Relaxed structures from a DFT study of interstitial B at the C core of the Frank partial of vacancy type in SiC (P63mc)

They can include metastable forms and reference structures, such as a clean host or a free molecule. Learned potentials proposed many of the starting structures, and made any amorphous part.

The defect in the dipole's cell (BC360Si360, charge -1), relaxed in r2SCAN:
721
Lattice="15.9459 -19.0004 0.0069 16.0182 19.0004 0.1043 0 0 12.3107" pbc="T T T"
Si 17.703 -13.541 0.028
C 17.712 -11.623 0.04
C 15.939 -9.071 0.033
C 8.985 2.968 0.046
Si 21.261 -10.861 0.062
C 21.255 -8.976 0.061
Si 19.475 -8.421 0.054
Si 24.802 -8.033 0.065
C 19.487 -6.536 0.066
Si 15.989 -5.929 0.053
Si 21.241 -5.856 0.072
C 16.044 -4.061 0.078
C 21.259 -3.992 0.087
Si 17.803 -3.434 0.092
Si 12.557 -3.344 0.065
C 17.885 -1.563 0.125
C 12.689 -1.515 0.143
Si 16.143 -0.936 0.122
Si 21.362 -0.911 0.138
C 16.126 0.929 0.147
Si 14.386 1.544 0.141
Si 5.38 2.952 0.057
C 14.287 3.406 0.118
C 19.486 3.42 0.136
Si 10.727 3.774 0.098
Si 21.242 3.986 0.135
Si 16.024 4.054 0.121
C 5.369 4.914 0.052
C 10.689 5.627 0.09
Si 7.11 5.766 0.071
C 21.269 5.845 0.1
C 16.004 5.928 0.104
Si 12.454 6.38 0.096
Si 17.764 6.569 0.102
C 7.123 7.674 0.067
C 12.469 8.258 0.084
C 17.766 8.461 0.084
Si 10.659 8.685 0.077
Si 15.99 9.078 0.083
C 10.665 10.568 0.064
Si 10.954 -0.88 0.189
C 10.988 0.914 0.198
Si 19.535 1.551 0.196
C 21.272 0.917 0.285
C 7.934 0.178 0.912
C 8.029 -3.431 1.39
C 25.257 0.461 1.352
C 16.773 -16.743 1.525
C 13.226 -14.04 1.522
Si 15.024 -13.485 1.542
C 9.728 -11.113 1.519
Si 13.285 -10.829 1.543
C 7.946 -8.414 1.494
Si 11.521 -8.168 1.529
C 11.537 -6.293 1.532
C 6.167 -5.707 1.488
Si 7.989 -5.293 1.451
C 2.651 -2.891 1.48
Si 4.506 -2.308 1.473
Si 24.232 -1.102 1.538
C 4.546 -0.325 1.513
Si 0.794 0.331 1.491
Si 27.182 0.529 1.496
Si 2.653 2.896 1.546
C 18.608 -14.179 1.567
Si 20.393 -13.477 1.592
C 15.039 -11.569 1.558
C 20.394 -11.555 1.594
Si 18.602 -10.977 1.582
C 18.599 -9.081 1.588
C 13.272 -8.941 1.551
C 23.927 -8.735 1.604
Si 16.831 -8.451 1.578
Si 22.121 -8.291 1.602
C 16.851 -6.564 1.592
C 22.123 -6.425 1.609
Si 18.615 -5.93 1.606
Si 13.35 -5.845 1.567
Si 23.871 -5.704 1.601
C 18.655 -4.059 1.626
C 13.419 -3.999 1.596
C 23.849 -3.885 1.597
Si 15.195 -3.421 1.618
Si 20.402 -3.399 1.632
Si 9.848 -3.097 1.572
Si 25.503 -2.974 1.595
C 29.115 -2.932 1.58
C 30.892 -0.303 1.577
C 27.358 2.518 1.58
Si 29.179 3.026 1.603
Si 8.029 3.316 1.619
C 11.666 3.323 1.648
Si 23.87 3.795 1.578
C 8.022 5.234 1.619
C 23.927 5.638 1.59
C 13.366 5.84 1.638
C 18.634 5.928 1.645
Si 25.748 5.994 1.608
Si 9.77 6.103 1.628
Si 15.12 6.534 1.64
Si 20.409 6.503 1.636
C 9.795 7.989 1.619
Si 7.98 8.387 1.607
C 15.122 8.422 1.625
C 20.414 8.383 1.618
Si 23.99 8.706 1.605
Si 13.329 8.942 1.621
Si 18.653 9.073 1.621
C 13.322 10.843 1.607
C 18.642 10.969 1.607
Si 11.514 11.301 1.601
Si 22.201 11.394 1.604
Si 16.862 11.635 1.606
C 11.501 13.217 1.592
C 16.849 13.559 1.594
Si 13.224 14.09 1.588
Si 18.652 14.177 1.592
Si 14.979 16.758 1.579
C 15.299 -1.557 1.655
C 20.497 -1.54 1.67
Si 13.57 -0.925 1.66
Si 18.737 -0.936 1.67
C 13.569 0.922 1.676
C 18.694 0.928 1.723
Si 11.822 1.503 1.69
Si 16.954 1.56 1.69
C 6.272 2.426 1.657
C 16.889 3.437 1.664
C 22.085 3.357 1.679
Si 13.399 3.986 1.653
Si 18.634 4.053 1.67
C 9.969 -1.283 1.766
Si 6.352 0.43 1.776
Si 22.164 1.513 1.864
C 8.667 -0.393 2.131
Si 24.474 1.272 2.836
Si 7.192 -2.72 2.91
C 14.031 -16.691 3.036
Si 8.857 -7.893 3.034
C 8.859 -6.02 3.005
Si 5.306 -4.988 3.027
C 5.337 -3.064 3.014
C 7.415 -0.869 3.02
C 1.721 -0.312 3.03
Si 15.862 -16.091 3.06
C 15.905 -14.166 3.081
Si 17.702 -13.54 3.103
Si 12.377 -13.304 3.061
C 17.713 -11.621 3.116
C 12.383 -11.395 3.078
Si 15.939 -10.965 3.102
Si 21.259 -10.861 3.138
Si 10.637 -10.587 3.062
C 15.939 -9.072 3.111
C 21.254 -8.976 3.137
C 10.61 -8.706 3.065
Si 14.182 -8.373 3.096
Si 19.474 -8.42 3.131
Si 24.802 -8.033 3.143
C 14.208 -6.498 3.109
C 19.486 -6.535 3.143
C 24.805 -6.163 3.14
Si 15.989 -5.929 3.13
Si 21.241 -5.857 3.149
Si 10.682 -5.62 3.076
Si 26.527 -5.265 3.137
C 10.751 -3.773 3.106
Si 12.577 -3.365 3.139
Si 22.996 -3.312 3.134
C 26.497 -3.336 3.132
Si 28.162 -2.333 3.112
C 23.16 -1.416 3.108
C 28.055 -0.271 3.059
Si 3.575 0.332 3.061
Si 29.954 0.356 3.105
C 3.563 2.272 3.095
C 24.69 3.089 3.097
Si 26.537 3.319 3.125
C 5.35 4.954 3.142
C 26.596 5.239 3.147
Si 23.068 6.32 3.139
C 7.122 7.675 3.146
C 23.073 8.189 3.145
C 10.665 10.567 3.142
C 21.302 10.829 3.147
C 15.977 10.982 3.148
Si 14.178 11.553 3.143
Si 19.535 11.574 3.146
C 14.153 13.496 3.13
C 19.521 13.486 3.136
Si 15.937 14.191 3.131
C 15.91 16.122 3.12
Si 17.742 16.759 3.122
C 16.044 -4.061 3.155
C 21.259 -3.992 3.164
Si 17.803 -3.435 3.169
C 17.885 -1.563 3.203
C 12.748 -1.541 3.199
Si 11.048 -0.912 3.219
Si 16.143 -0.938 3.199
Si 21.363 -0.912 3.215
C 11.09 0.888 3.231
C 16.123 0.928 3.226
Si 14.381 1.543 3.217
C 8.976 2.846 3.168
Si 5.35 3.022 3.151
C 14.284 3.405 3.197
C 19.486 3.42 3.213
Si 10.723 3.738 3.186
Si 21.242 3.986 3.213
Si 16.022 4.053 3.199
C 10.68 5.602 3.171
Si 7.107 5.769 3.151
C 21.269 5.845 3.178
C 16.004 5.927 3.182
Si 12.45 6.371 3.175
Si 17.764 6.568 3.181
C 12.466 8.252 3.162
C 17.766 8.46 3.164
Si 10.658 8.684 3.156
Si 21.318 8.944 3.155
Si 15.99 9.077 3.162
Si 9.291 1 3.309
Si 19.536 1.551 3.273
C 21.273 0.916 3.362
C 8.052 -3.47 4.448
C 25.257 0.461 4.43
Si 8.003 -5.316 4.532
C 16.762 -16.743 4.602
C 18.6 -14.173 4.646
C 13.227 -14.041 4.599
Si 15.024 -13.486 4.619
C 15.04 -11.569 4.636
C 9.728 -11.115 4.598
Si 13.285 -10.831 4.621
C 13.274 -8.944 4.63
C 7.947 -8.415 4.577
Si 11.523 -8.172 4.611
C 11.542 -6.3 4.618
Si 13.354 -5.848 4.649
C 6.173 -5.706 4.567
Si 9.857 -3.062 4.624
C 2.632 -2.894 4.558
Si 4.469 -2.294 4.552
Si 24.231 -1.102 4.616
C 7.504 -0.635 4.585
C 4.436 -0.326 4.617
Si 0.769 0.331 4.562
Si 27.182 0.529 4.573
Si 2.637 2.902 4.625
Si 20.379 -13.453 4.673
C 20.387 -11.54 4.676
Si 18.597 -10.971 4.66
C 18.597 -9.077 4.666
C 23.927 -8.735 4.682
Si 16.83 -8.449 4.655
Si 22.121 -8.291 4.679
C 16.851 -6.563 4.669
C 22.123 -6.425 4.687
Si 18.615 -5.929 4.683
Si 23.871 -5.704 4.679
C 18.656 -4.059 4.704
C 13.423 -4.002 4.68
C 23.849 -3.885 4.675
Si 15.199 -3.424 4.698
Si 20.403 -3.399 4.71
Si 25.502 -2.974 4.672
C 29.111 -2.933 4.656
C 15.301 -1.56 4.738
C 20.499 -1.541 4.747
Si 13.573 -0.929 4.743
Si 18.74 -0.936 4.747
C 30.879 -0.304 4.65
C 6.281 2.433 4.689
C 27.358 2.517 4.657
Si 29.179 3.025 4.68
Si 8.02 3.315 4.707
C 11.666 3.306 4.732
C 16.89 3.437 4.741
Si 23.87 3.794 4.656
Si 13.397 3.98 4.733
Si 18.634 4.053 4.747
C 8.02 5.229 4.694
C 23.927 5.638 4.668
C 13.363 5.835 4.717
C 18.635 5.928 4.724
Si 25.748 5.993 4.687
Si 9.768 6.097 4.706
Si 15.118 6.532 4.718
Si 20.409 6.503 4.716
C 9.794 7.984 4.696
Si 7.98 8.387 4.683
C 15.121 8.42 4.703
C 20.414 8.383 4.699
Si 23.99 8.704 4.687
Si 13.327 8.939 4.699
Si 18.653 9.073 4.702
C 13.321 10.84 4.684
C 18.642 10.97 4.691
Si 11.514 11.3 4.679
Si 22.202 11.393 4.685
Si 16.861 11.634 4.685
C 11.5 13.216 4.67
C 16.845 13.557 4.674
Si 13.222 14.088 4.665
Si 18.646 14.176 4.672
Si 14.973 16.756 4.655
C 10.048 -1.223 4.766
C 8.884 -0.088 4.844
C 13.571 0.916 4.765
C 18.696 0.928 4.799
Si 11.822 1.485 4.78
Si 16.957 1.56 4.767
C 22.085 3.356 4.758
Si 22.163 1.513 4.942
Si 6.135 0.496 5.105
Si 7.232 -2.556 5.853
Si 24.474 1.272 5.914
C 14.028 -16.692 6.115
Si 15.858 -16.092 6.14
Si 12.377 -13.304 6.139
Si 10.636 -10.586 6.141
C 10.608 -8.704 6.144
Si 8.857 -7.885 6.117
C 8.859 -6.003 6.09
Si 10.682 -5.602 6.149
Si 5.333 -4.945 6.099
C 5.369 -2.983 6.072
C 1.657 -0.317 6.11
C 28.053 -0.272 6.137
Si 3.47 0.318 6.138
C 15.902 -14.166 6.16
Si 17.698 -13.538 6.183
C 17.711 -11.619 6.195
C 12.383 -11.394 6.156
Si 15.938 -10.964 6.18
Si 21.258 -10.857 6.218
C 15.939 -9.071 6.189
C 21.254 -8.974 6.217
Si 14.183 -8.373 6.175
Si 19.473 -8.419 6.21
Si 24.802 -8.033 6.22
C 14.211 -6.499 6.188
C 19.486 -6.534 6.222
C 24.805 -6.162 6.217
Si 15.991 -5.93 6.209
Si 21.241 -5.856 6.228
Si 26.526 -5.266 6.215
C 16.048 -4.062 6.234
C 21.259 -3.992 6.243
C 10.741 -3.743 6.173
Si 12.573 -3.355 6.216
Si 17.806 -3.435 6.247
Si 22.996 -3.312 6.212
C 26.496 -3.337 6.21
Si 28.16 -2.334 6.19
C 23.159 -1.416 6.186
Si 29.949 0.356 6.185
C 3.549 2.271 6.167
Si 5.349 3.037 6.216
C 24.691 3.088 6.175
Si 26.537 3.319 6.203
C 5.344 4.96 6.211
C 26.596 5.238 6.225
C 10.676 5.595 6.248
Si 7.106 5.771 6.226
Si 23.068 6.32 6.218
C 7.121 7.676 6.22
C 12.465 8.249 6.24
C 23.072 8.189 6.224
C 17.765 8.46 6.243
Si 10.658 8.682 6.233
Si 21.319 8.947 6.235
Si 15.989 9.076 6.24
C 10.665 10.566 6.219
C 21.305 10.835 6.228
C 15.976 10.981 6.226
Si 14.177 11.551 6.221
Si 19.544 11.587 6.224
C 14.15 13.493 6.208
C 19.54 13.511 6.211
Si 15.932 14.188 6.209
C 15.898 16.117 6.198
Si 17.721 16.754 6.202
C 17.89 -1.564 6.28
C 12.727 -1.529 6.282
Si 11.017 -0.896 6.305
Si 16.152 -0.937 6.276
Si 21.362 -0.912 6.294
C 11.026 0.898 6.328
C 16.132 0.928 6.302
Si 14.393 1.544 6.295
C 8.956 2.839 6.254
C 14.289 3.405 6.273
C 19.486 3.419 6.291
Si 10.713 3.727 6.265
Si 21.241 3.986 6.291
Si 16.025 4.053 6.277
C 21.269 5.844 6.257
C 16.005 5.927 6.26
Si 12.448 6.367 6.252
Si 17.765 6.568 6.259
C 21.272 0.916 6.441
Si 9.185 0.959 6.372
Si 19.535 1.55 6.352
C 8.033 -3.343 7.499
Si 6.098 0.446 7.49
C 25.258 0.461 7.508
C 6.181 -5.678 7.64
Si 7.995 -5.244 7.594
C 2.63 -2.895 7.631
Si 4.462 -2.276 7.627
C 16.758 -16.744 7.682
C 18.599 -14.173 7.725
C 13.226 -14.041 7.678
Si 15.024 -13.486 7.699
C 15.04 -11.569 7.715
C 9.727 -11.113 7.676
Si 18.598 -10.973 7.739
Si 13.285 -10.829 7.7
C 18.597 -9.078 7.744
C 13.273 -8.941 7.708
C 7.945 -8.41 7.654
Si 16.83 -8.449 7.734
Si 11.522 -8.165 7.687
C 16.851 -6.562 7.749
C 11.541 -6.289 7.69
Si 13.354 -5.844 7.725
Si 9.849 -3.039 7.704
C 29.109 -2.934 7.736
Si 24.231 -1.103 7.694
C 4.356 -0.332 7.677
C 30.869 -0.305 7.735
Si 0.751 0.33 7.654
Si 27.182 0.529 7.652
C 27.358 2.517 7.736
Si 2.636 2.901 7.705
Si 23.871 3.795 7.733
C 23.927 5.638 7.746
C 11.499 13.215 7.747
C 16.847 13.557 7.749
Si 13.221 14.088 7.743
Si 18.648 14.181 7.748
Si 14.969 16.755 7.736
Si 20.379 -13.46 7.755
C 20.388 -11.544 7.755
C 23.927 -8.734 7.758
Si 22.121 -8.29 7.758
C 22.123 -6.425 7.765
Si 18.615 -5.929 7.762
Si 23.871 -5.704 7.757
C 18.655 -4.058 7.783
C 13.424 -3.998 7.753
C 23.849 -3.885 7.753
Si 15.2 -3.422 7.774
Si 20.403 -3.399 7.789
Si 25.502 -2.974 7.75
C 15.309 -1.559 7.809
C 20.497 -1.54 7.827
Si 13.585 -0.925 7.812
Si 18.737 -0.936 7.828
C 13.576 0.92 7.83
Si 11.831 1.496 7.843
Si 16.954 1.559 7.848
C 6.269 2.427 7.756
Si 29.179 3.024 7.76
Si 8.01 3.318 7.779
C 11.672 3.314 7.803
C 16.889 3.436 7.82
C 22.086 3.356 7.835
Si 13.4 3.983 7.808
Si 18.634 4.053 7.825
C 8.015 5.234 7.769
C 13.365 5.837 7.793
C 18.635 5.928 7.801
Si 25.748 5.994 7.765
Si 9.766 6.096 7.782
Si 15.119 6.533 7.795
Si 20.409 6.504 7.793
C 9.793 7.984 7.772
Si 7.98 8.389 7.759
C 15.12 8.42 7.781
C 20.414 8.384 7.776
Si 23.99 8.708 7.764
Si 13.327 8.938 7.776
Si 18.654 9.077 7.778
C 13.32 10.84 7.761
C 18.645 10.977 7.765
Si 11.513 11.3 7.756
Si 22.208 11.41 7.76
Si 16.862 11.635 7.762
C 9.994 -1.209 7.858
C 8.757 -0.122 7.941
C 18.694 0.928 7.88
Si 22.164 1.513 8.02
C 7.331 -0.608 8.408
Si 7.206 -2.485 8.973
Si 24.474 1.272 8.992
C 5.367 -2.979 9.147
C 14.029 -16.692 9.196
Si 15.86 -16.092 9.222
C 15.903 -14.166 9.24
Si 12.376 -13.303 9.217
C 12.382 -11.392 9.234
Si 10.635 -10.582 9.217
C 10.607 -8.697 9.219
Si 8.855 -7.87 9.186
C 8.854 -5.983 9.151
Si 10.68 -5.593 9.221
Si 5.334 -4.934 9.177
C 10.745 -3.737 9.241
C 1.671 -0.315 9.193
C 28.053 -0.272 9.218
Si 3.5 0.323 9.212
C 3.552 2.267 9.244
Si 17.701 -13.54 9.263
C 17.712 -11.621 9.274
Si 15.939 -10.964 9.259
Si 21.256 -10.856 9.295
C 15.938 -9.071 9.267
C 21.253 -8.973 9.295
Si 14.182 -8.37 9.253
Si 19.473 -8.419 9.288
Si 24.802 -8.033 9.298
C 14.208 -6.495 9.267
C 19.486 -6.534 9.3
C 24.805 -6.163 9.295
Si 15.989 -5.928 9.288
Si 21.241 -5.856 9.306
Si 26.526 -5.266 9.293
C 16.043 -4.059 9.314
C 21.259 -3.992 9.321
Si 12.575 -3.35 9.288
Si 17.802 -3.434 9.326
Si 22.996 -3.312 9.29
C 26.496 -3.337 9.288
Si 28.16 -2.334 9.27
C 12.75 -1.528 9.341
C 23.16 -1.416 9.264
Si 29.949 0.355 9.269
C 8.965 2.849 9.316
Si 5.358 2.996 9.284
C 24.691 3.089 9.253
Si 26.537 3.319 9.281
Si 10.72 3.729 9.338
C 5.349 4.941 9.286
C 26.596 5.239 9.302
C 10.679 5.598 9.324
Si 7.097 5.782 9.295
C 21.27 5.845 9.334
C 16.004 5.927 9.337
Si 23.068 6.321 9.295
Si 12.449 6.369 9.329
Si 17.764 6.569 9.336
C 7.118 7.684 9.294
C 23.072 8.191 9.301
C 12.465 8.251 9.317
C 17.766 8.462 9.319
Si 10.658 8.685 9.309
Si 21.32 8.952 9.31
Si 15.99 9.077 9.317
C 10.665 10.567 9.296
C 21.307 10.842 9.3
C 15.976 10.981 9.303
Si 14.177 11.552 9.297
Si 19.546 11.591 9.301
C 14.151 13.494 9.284
C 19.542 13.514 9.287
Si 15.934 14.19 9.286
C 15.903 16.118 9.276
Si 17.729 16.758 9.281
C 17.882 -1.562 9.362
Si 11.055 -0.882 9.359
Si 16.138 -0.938 9.36
Si 21.363 -0.912 9.372
C 11.065 0.912 9.381
C 16.12 0.928 9.384
Si 9.237 0.977 9.397
Si 14.377 1.542 9.377
Si 19.536 1.551 9.43
C 14.286 3.404 9.352
C 19.487 3.42 9.369
Si 21.242 3.986 9.369
Si 16.023 4.052 9.355
C 21.273 0.916 9.518
C 8.042 -3.365 10.568
Si 6.295 0.328 10.639
C 25.257 0.461 10.586
C 7.947 -8.406 10.726
C 6.18 -5.68 10.716
Si 7.996 -5.244 10.664
C 2.642 -2.893 10.711
Si 4.486 -2.291 10.705
C 4.456 -0.332 10.703
Si 0.776 0.33 10.735
Si 27.181 0.529 10.731
C 16.767 -16.744 10.763
C 18.605 -14.178 10.804
C 13.226 -14.04 10.756
Si 15.024 -13.485 10.777
Si 20.391 -13.476 10.83
C 15.039 -11.568 10.792
C 20.393 -11.554 10.833
C 9.727 -11.111 10.752
Si 18.601 -10.977 10.817
Si 13.284 -10.828 10.777
C 18.598 -9.081 10.822
C 13.271 -8.94 10.784
C 23.926 -8.735 10.837
Si 16.831 -8.45 10.811
Si 22.121 -8.29 10.835
Si 11.52 -8.163 10.763
C 16.852 -6.563 10.825
C 22.123 -6.425 10.843
C 11.535 -6.287 10.765
Si 18.615 -5.929 10.839
Si 13.348 -5.839 10.804
Si 23.871 -5.704 10.835
C 13.413 -3.99 10.836
C 23.849 -3.885 10.831
Si 9.856 -3.028 10.768
Si 25.502 -2.974 10.829
C 29.113 -2.933 10.814
Si 24.231 -1.102 10.772
C 30.882 -0.304 10.818
C 6.312 2.378 10.803
C 27.358 2.517 10.814
Si 2.647 2.896 10.782
Si 29.179 3.025 10.838
Si 8.017 3.361 10.826
Si 23.871 3.795 10.811
C 8.01 5.261 10.831
C 23.927 5.638 10.823
Si 25.748 5.995 10.842
C 9.794 7.992 10.847
Si 7.979 8.387 10.837
Si 23.991 8.711 10.839
C 13.321 10.842 10.839
C 18.644 10.975 10.84
Si 11.514 11.301 10.834
Si 22.208 11.411 10.836
Si 16.863 11.636 10.839
C 11.5 13.216 10.825
C 16.849 13.559 10.826
Si 13.223 14.089 10.821
Si 18.652 14.181 10.826
Si 14.976 16.757 10.815
C 18.655 -4.058 10.86
Si 15.192 -3.42 10.855
Si 20.403 -3.399 10.866
C 15.285 -1.556 10.897
C 20.498 -1.54 10.903
C 10.089 -1.201 10.899
Si 13.549 -0.927 10.908
Si 18.738 -0.935 10.904
C 8.929 -0.12 10.877
C 13.555 0.918 10.924
Si 11.804 1.486 10.939
Si 16.955 1.561 10.924
C 11.669 3.311 10.886
C 16.89 3.437 10.897
C 22.086 3.357 10.913
Si 13.399 3.982 10.886
Si 18.634 4.054 10.903
C 13.365 5.837 10.871
C 18.635 5.929 10.878
Si 9.769 6.108 10.855
Si 15.119 6.533 10.872
Si 20.409 6.504 10.869
C 15.121 8.421 10.858
C 20.414 8.385 10.851
Si 13.328 8.942 10.853
Si 18.654 9.077 10.854
C 18.695 0.928 10.956
Si 22.164 1.513 11.098
B 7.632 -0.599 11.8
Si 7.255 -2.579 12.103
Si 24.474 1.273 12.07
C 8.849 -5.99 12.23
C 5.372 -3.019 12.234
C 14.031 -16.691 12.272
Si 15.863 -16.092 12.298
C 15.904 -14.166 12.316
Si 12.376 -13.303 12.294
C 12.382 -11.392 12.311
Si 15.939 -10.965 12.335
Si 10.635 -10.583 12.294
C 10.606 -8.699 12.296
Si 14.182 -8.371 12.329
Si 8.853 -7.875 12.263
C 14.208 -6.497 12.341
Si 10.674 -5.599 12.299
Si 5.327 -4.951 12.256
C 10.73 -3.744 12.324
Si 28.162 -2.332 12.347
C 23.159 -1.416 12.341
C 1.729 -0.314 12.269
C 28.055 -0.271 12.295
Si 3.593 0.326 12.283
Si 29.955 0.356 12.345
Si 9.175 1.138 12.284
C 3.575 2.26 12.32
C 24.69 3.089 12.331
C 24.805 -6.162 12.373
Si 26.527 -5.265 12.371
Si 22.996 -3.312 12.368
C 26.497 -3.336 12.366
Si 26.537 3.32 12.359
C 26.595 5.239 12.379
Si 23.068 6.321 12.371
C 23.072 8.19 12.375
Si 21.319 8.948 12.385
C 21.305 10.835 12.375
C 15.977 10.982 12.38
Si 14.178 11.554 12.375
Si 19.542 11.584 12.378
C 14.153 13.496 12.362
C 19.536 13.502 12.366
Si 15.938 14.192 12.363
C 15.913 16.122 12.354
Si 17.747 16.759 12.359
